1. triclinic C16H10ZnN4O2 (space group P-1, triclinic): N12 calculated energy gap 2.55 eV
2. monoclinic C2H2Cl4 (space group P21/c, monoclinic): r²SCAN+rVV10 calculated energy gap 5.47 eV